{"compound": "RuLaCa2O6", "space_group": "Pc", "method": "DFT-HSE06", "calculated band gap [eV]": 2.85}